hydrogen interstitial defect in amorphous In-Ga-Zn oxide of metal composition In:Ga:Zn = 4:2:3 (sample-averaged, E_F = CBM, ½H2 reference) was studied in HSE06 (relaxed in HSE06) (remark: a learned potential made the glass; not checked against measurements), where its lowest defect formation energy over all sites, charge state +1 equals -1.29 eV and its formation energy at the most stable site in charge state -1 (hydride only at charge -1) equals 0.56 eV. Within LAK on r2SCAN geometries, an O atom (bonded to 4 In; 2.94 Å from the defect) at an O vacancy holding one H (charge +1; as H on metal; the missing O was bonded to 1 In and 2 Zn; nearest metals Zn at 1.8 Å, In at 2.2 Å, Zn at 2.9 Å, Ga at 3.1 Å and Ga at 3.2 Å) in low-density a-InGaZnO4 (ρ = 5.24 g/cm³) (remark: such values missed their lab check; a learned potential made the glass) is found to have a ¹⁷O quadrupolar coupling constant C_Q of 2.10 MHz. Within harmonic transition-state theory on RPBE//rev-vdW-DF2, cleavage of the bond between Al and CH3CH(CH2)CH3 in CpAl(CH3CH(CH2)CH3)2* yielding CpAl(CH3CH(CH2)CH3)* + CH3CH(CH2)CH3* on the Al/Ni-terminated NiAl(110) slab (remark: the saddle has no imaginary mode on a rigid slab) is found to have a base-10 logarithm of the per-site reverse rate constant in s⁻¹ at 300 °C and unit coverages of 6.6 and a log₁₀ of the surface reaction probability per collision from the gas phase at 300 °C of -16.4. Within r2SCAN+rVV10//rev-vdW-DF2, the reaction Sc(Me-amd)Cp2* → Sc(CH3NC(CH3)NCH2)Cp2* + H* on Al/Sc-terminated Al3Sc(111) (Me-amd: N,N'-dimethylacetamidinate) (remark: this method puts whole depositions too far uphill) is found to have a reaction energy with each species adsorbed separately of -0.19 eV.